clean C54-TiSi$_2$(001), intact adsorbed COS, surface concentration Γ = 0.64 nm⁻²
functional: r2SCAN on r2SCAN+rVV10 geometries
remark: the thin slab distorts; the surface is metastable, as it has a lower form; partly dissociated, with a bond stretched by over 18%
work function with the adsorbate: 4.06 eV

O-covered Ir(111) (0.25 ML, fcc sites, 2×2), reacted SnCl4 (split into ClSn (on Ir) and 3 × Cl (on Ir)), surface concentration Γ = 0.98 nm⁻²
functional: r2SCAN on r2SCAN+rVV10 geometries
remark: other products may be lower
work function with the adsorbate: 6.15 eV

adsorbate-free CoSi$_2$(111) cut to expose an intact Si-Co-Si sandwich layer, intact adsorbed GaCl3, surface concentration Γ = 0.91 nm⁻²
functional: r2SCAN on r2SCAN+rVV10 geometries
remark: partly dissociated, with a bond stretched by over 18%; at best metastable, as a reacted form is lower
work function with the adsorbate: 5.47 eV

bare cubic TaN(100), distorted, intact adsorbed Ru(EtCp)2, coverage 0.65 per nm²
functional: r2SCAN on r2SCAN+rVV10 geometries
remark: the thin slab distorts; the surface is metastable, as it has a lower form; a lower magnetic state wasn't used; partly dissociated, with a bond stretched by over 18%; a bond of the surface opens
work function with the adsorbate: 3.15 eV

Mo(110), with half a layer of O in threefold hollows (2×1), reacted SiH2(NEt2)2 (split into C8H21N2Si (on O) and H (on Mo)), coverage 0.55 per nm²
functional: r2SCAN on r2SCAN+rVV10 geometries
remark: other products may be lower
work function with the adsorbate: 4.35 eV